DFT results

Formula, Symmetry, System, Theory, Remark, Result
TiMoGe (titanium molybdenum germanide), #62, under an applied pressure of 2.5 GPa, OFR2, -, V/N 15.4 Å^3/atom
YPd2Al, P63/mmc, -1% biaxial strain in the (0001) plane, GGA-PBEsol, -, V/N 18.1 Å^3/atom
Cd3Mg3Se2Te4, Cm, -, HSE12s, -, calculated Eg 2.27 eV
C₆H₁₁NO₅, #1, uniaxial [010] strain of +0.5%, HSE06+D3(BJ), -, "calculated direct gap Eg,dir 6.772 eV"
Mo3VS8, P-6m2, "+1.5% biaxial strain in the (0001) plane, other dimensions held", MS-B86bl, -, net spin moment 0.08 Bohr magnetons per atom
Hf₃Si₃N₈, #5, -, r²SCAN, doubtful, orientationally averaged effective hole mass (harmonic average) 3.554 m0
Mg₂NiGaO₆ (magnesium nickel gallium oxide), #146, -, GAM, -, net spin moment 0.10 Bohr magnetons per atom
C₂₈H₂₀N₂O₂S₂, #14, -, rVV10, without LO-TO splitting, highest Γ-point phonon frequency 3153 cm^-1